Computed values

[binary-encounter-Bethe (BEB) theory on G0W0 levels//ωB97X-D3(BJ)] gaseous BMe2(NH2), name: aminodimethylborane (remark: not checked against measurements): electron energy at the peak of the ionisation cross section = 73 eV
[binary-encounter-Bethe (BEB) theory on G0W0 levels//ωB97X-D3(BJ)] gaseous SrBr, name: strontium monobromide (remark: not checked against measurements): electron energy at the peak of the ionisation cross section = 41 eV
[binary-encounter-Bethe (BEB) theory on Hartree-Fock orbitals with an ωB97M-V threshold] gaseous SiF3(hmds), name: (bis(trimethylsilyl)amino)trifluorosilane (remark: not checked against measurements): electron energy at the peak of the ionisation cross section = 81 eV
[binary-encounter-Bethe (BEB) theory on G0W0 levels//ωB97X-D3(BJ)] gaseous GaH2(hmds), name: (bis(trimethylsilyl)amido)dihydridogallium (remark: not checked against measurements): electron energy at the peak of the ionisation cross section = 70 eV
[binary-encounter-Bethe (BEB) theory on G0W0 levels//ωB97X-D3(BJ)] gaseous Sn(OEt), name: ethoxotin (remark: not checked against measurements): electron energy at the peak of the ionisation cross section = 66 eV
[binary-encounter-Bethe (BEB) theory on G0W0 levels//ωB97X-D3(BJ)] gaseous B(OiPr), name: isopropoxoboron (remark: not checked against measurements): electron energy at the peak of the ionisation cross section = 77 eV
[binary-encounter-Bethe (BEB) theory on G0W0 levels//ωB97X-D3(BJ)] gaseous 1-C4H8, name: 1-butene (remark: not checked against measurements): electron energy at the peak of the ionisation cross section = 72 eV
[binary-encounter-Bethe (BEB) theory on G0W0 levels//ωB97X-D3(BJ)] gaseous SnMe(CF3), name: methyl(trifluoromethyl)tin (remark: not checked against measurements): electron energy at the peak of the ionisation cross section = 85 eV
[binary-encounter-Bethe (BEB) theory on G0W0 levels//ωB97X-D3(BJ)] gaseous BBr3, name: boron tribromide (remark: not checked against measurements): electron energy at the peak of the ionisation cross section = 62 eV
[binary-encounter-Bethe (BEB) theory on G0W0 levels//ωB97X-D3(BJ)] gaseous GaH2(OMe), name: dihydrido(methoxo)gallium (remark: not checked against measurements): electron energy at the peak of the ionisation cross section = 81 eV
[binary-encounter-Bethe (BEB) theory on G0W0 levels//ωB97X-D3(BJ)] gaseous Al(allyl)2, name: bis(allyl)aluminium (remark: not checked against measurements): electron energy at the peak of the ionisation cross section = 66 eV
[binary-encounter-Bethe (BEB) theory on G0W0 levels//ωB97X-D3(BJ)] gaseous iPrCpH, name: 1-isopropylcyclopentadiene (remark: not checked against measurements): electron energy at the peak of the ionisation cross section = 72 eV